Calculated properties

gaseous BPhCl2, name: dichloro(phenyl)borane; binary-encounter-Bethe (BEB) theory on Hartree-Fock orbitals with an ωB97M-V threshold (remark: not checked against measurements); electron energy at the peak of the ionization cross section 74 eV